First-principles data

formula, case, functional, net spin within the atom's Voronoi cell [electrons]
monoclinic HfO2, "F incorporated on the O sublattice next to Y incorporated on the Hf sublattice (FO–YHf), charge -1, spin 1/2, on the O site with 3 Hf at a mean 2.08 Å, about C1 symmetry, nucleus: Hf with 7 O at 2.04 to 2.26 Å, 5.65 Å from the atom with the most spin", PBEsol on HSE06 geometries, 0.015